Computed values

r2SCAN+rVV10 predicts that a freestanding (110)-oriented film of rocksalt GaN (Fm-3m, 12 cation layers thick) (without adsorbed species) (remark: not checked against measurements; it may have no barrier to the lower form; only metastable) has a surface stress along the cell's 2.98 Å edge (positive if tensile) of -14.85 N/m, a surface stress perpendicular to the cell's 2.98 Å edge (positive if tensile) of -8.43 N/m and a magnitude of the shear surface stress along the cell's 2.98 Å edge of 2.13 N/m.